Simulation summary

Calculations on InScS2 (R-3m, #166) with GGA-PBEsol (remark: doubtful: the gap is so narrow that the bands may be inverted) yield a hole mass (harmonic mean over directions) of 0.261 m_e. With GGA-PBEsol, we obtain for AuAg2K3As2 (P1, #1) a hole mass (harmonic mean over directions) of 0.411 m_e and an energy relative to the C2/m order of 1.447 meV/atom. Calculations on Ta2O5 (C2/m, #12) (-1.5% biaxial strain in the (010) plane) with LAK yield a hole mass (harmonic mean over directions) of 1.317 m_e. With r²SCAN+D3(BJ), we obtain for C20H8N2S4 (P21) (remark: doubtful: it relaxed to a cell whose proportions differ from the given one's by over 8%) a hole mass (harmonic mean over directions) of 7.804 m_e. With r²SCAN+D3(BJ)+SOC, we obtain for Na5NpO6 (C2/m) (+2.25% biaxial strain in the (100) plane, other dimensions held) (remark: doubtful) a hole mass (harmonic mean over directions) of 6.732 m_e. Calculations on ZnNa2SiSe4 (I-4, #82) with MS2 (remark: doubtful) yield a hole mass (harmonic mean over directions) of 0.625 m_e. With AK13, we obtain for Li12As2BiP (Imm2) (-3.6% uniaxial strain along [010], other dimensions held) (remark: doubtful) a hole mass (harmonic mean over directions) of 0.528 m_e. With GGA-PBEsol, we obtain for HfAg2Se3 (Cmc21, #36) a hole mass (harmonic mean over directions) of 0.497 m_e. Calculations on SnSr2O4 (P21/c, #14) with r²SCAN (remark: doubtful) yield a hole mass (harmonic mean over directions) of 3.316 m_e. Calculations on C15H7Cl2N4O2 (P21/c) (at 0.5 GPa) with r²SCAN+D4 yield a hole mass (harmonic mean over directions) of 1.075 m_e. With DFT-LDA, we obtain for InAuS2 (P42/m, #84) (remark: doubtful: it relaxed to a cell whose proportions differ from the given one's by over 8%) a hole mass (harmonic mean over directions) of 0.729 m_e, a shear modulus (Hill average) of 5.91 GPa, a Young's modulus (Hill average) of 16.11 GPa, an elastic constant C11 of 23.96 GPa and an elastic constant C12 of 18.54 GPa. Calculations on Cd3BeSSe3 (P3m1) with HLE17 yield a hole mass (harmonic mean over directions) of 0.464 m_e.